Calculated properties

[r²SCAN] TiVB2 (space group C2/m), 4 + 4 superlattice: average bond length from V to its 7 closest atoms = 2.304 Å, average bond length from Ti to its 7 closest atoms = 2.331 Å
[rev-vdW-DF2] GaSe, isolated sheet, bilayer, parallel stacking, Se above subsurface Se: CBM depth below vacuum = 4.45 eV